Simulation summary

Formula, Symmetry, System, Functional, Calculated band gap Eg [eV]
PtNi₃SiGe₃, Pm, with the lattice vectors of CoNi₃SiGe₃, vdW-DF-cx, 0.00